First-principles data

Formula  Symmetry  Functional  Theoretical band gap [eV]
WTeO6  P4/mbm  PBE  0.42